Calculations on gaseous Si(NH2)(OMe) (name: amido(methoxo)silicon) with r2SCAN-D4//ωB97X-D3(BJ) (remark: not checked against measurements) yield a vertical ionization energy of 8.61 eV and an adiabatic ionization energy of 8.08 eV.

Calculations on gaseous W(N2) (name: (dinitrogen)tungsten) with r2SCAN-D4//ωB97X-D3(BJ) (remark: not checked against measurements; includes a large, rough spin-orbit shift; a ground state's spin is unsure) yield a vertical ionization energy of 6.83 eV, an adiabatic ionization energy of 6.91 eV and a vertical electron affinity of 0.78 eV.

With B2GP-PLYP-D3(BJ)//ωB97X-D3(BJ), we obtain for gaseous GaH3(CO) (name: carbonyltrihydridogallium) (remark: not checked against measurements) a vertical ionization energy of 10.72 eV, an adiabatic ionization energy of 9.73 eV, an adiabatic electron affinity of 0.50 eV and an anion vertical detachment energy of 1.43 eV.

Calculations on gaseous V(O)Me2 (name: dimethyloxovanadium) with PBE0-D3(BJ)//ωB97X-D3(BJ) (remark: not checked against measurements) yield a vertical ionization energy of 8.48 eV, an adiabatic ionization energy of 8.15 eV, a vertical electron affinity of 0.87 eV, an adiabatic electron affinity of 1.57 eV and an anion vertical detachment energy of 1.95 eV.

Calculations on gaseous AlCl2(NHtBu) (name: (tert-butylamido)dichloroaluminium) with r2SCAN-D4//ωB97X-D3(BJ) (remark: this method's mean absolute error is over its lab check's limit) yield a vertical ionization energy of 8.93 eV.

With CCSD(T)//ωB97X-D3(BJ), we obtain for gaseous CrO(OH) (name: hydroxooxochromium) (remark: not checked against measurements) a vertical ionization energy of 8.89 eV and an adiabatic electron affinity of 1.04 eV.

With B2GP-PLYP-D3(BJ)//ωB97X-D3(BJ), we obtain for gaseous ScOCl (name: chlorooxoscandium) (remark: not checked against measurements) a vertical ionization energy of 10.51 eV, an adiabatic ionization energy of 9.82 eV, a vertical electron affinity of 1.24 eV, an adiabatic electron affinity of 1.37 eV and an anion vertical detachment energy of 1.40 eV.

Calculations on gaseous Ir(iPr-amd)(CO) (name: carbonyl(N,N'-diisopropylacetamidinato)iridium) with r2SCAN-D4//ωB97X-D3(BJ) (remark: not checked against measurements) yield a vertical ionization energy of 6.65 eV, an adiabatic ionization energy of 6.48 eV, a vertical electron affinity of 0.91 eV, an adiabatic electron affinity of 1.33 eV and an anion vertical detachment energy of 1.69 eV.